orthorhombic YF3, H_{F} defect, on the 8d site with 3 Y + 8 F neighbours at a mean 2.55 Å / DD-RSH-CAM / nearest-neighbor H-Y distance (charge state -3): 2.07 angstrom / H off-site displacement, q = -3: 0.94 angstrom / nearest-neighbor H-Y distance (charge state -4): 2.08 angstrom / H off-site displacement, q = -4: 0.95 angstrom